DFT results

1. cubic TlBaAl3O6 (P-43m): r2SCAN E_form -2.90 eV atom⁻¹
2. CuAu-ordered GaAlAs2: r²SCAN+rVV10 highest AO figure of merit for longitudinal acoustic waves 29.40 10⁻¹⁵ s³/kg, max. Brillouin FOM (n⁷p²/ρv) 466.2 10⁻⁹ m² s/kg, mean refractive index change per unit pressure -15.88 10⁻³ per GPa, maximum stress-optic coefficient 17.44 per TPa
3. Ba2HgF6 (P-3m1): r²SCAN0 magnetization M 0.00 Bohr magnetons per atom
4. rhombohedral CdSb2I2 (R-3m), temperature: 300: derived from AMSET without the carriers' screening of phonons (r²SCAN's bands fitted to HSE06's, with spin-orbit coupling), and from the phonons' Boltzmann equation (r²SCAN+D4) n-type zT_max at 900 K with κ_lat extrapolated from 300 K 1.26
5. cubic Y3Sb5O12 (I-43m), (211) slab: r2SCAN (remark: may be polar) surface energy 0.93 J m⁻²
6. monoclinic osmium disilicide (OsSi2) (C2/m): PBEsol, from the Fermi surface mean plasma frequency 1.57 eV
7. BaTaO3 (Pm-3m): r2SCAN difference in reflectivity between polarization directions at a wavelength of 633 nm 0 points, color coordinate difference a* − b* -45
8. tetragonal BC2As (I-42d): r2SCAN E_form 0.33 eV atom⁻¹
9. hexagonal MgHf3N4 (P63/mmc): r2SCAN magnetization M 0.00 Bohr magnetons per atom
10. rhombohedral Hf4SbN4Br2 (R-3m), (0001) slab: r²SCAN+rVV10 work function φ 4.68 eV
11. rhombohedral CdBe5Se6 (R3): a thermal average over PBEsol's bands (fitted to HSE06's, with spin-orbit coupling) hole transport effective mass m*σ from HSE06 bands 0.658 m0
12. rhombohedral Ca2Bi2TeI2 (R-3m): HSE06+D3 E_form -1.27 eV atom⁻¹
13. monoclinic ZnGeS3 (Cm): r²SCAN+D4 volume 21.2 Å³/atom
14. triclinic Sr3CaB8O16 (P-1): r2SCAN crystal density 3.44 g/cm^3, energy relative to competing phases 17 meV/atom, cohesive energy of the solid 6.53 eV atom⁻¹
15. GeSiTe3 (C2): HSE06 volume 36.3 Å³/atom
16. orthorhombic K4Ga3AlO8 (Pca21): r2SCAN volume 14.9 Å³/atom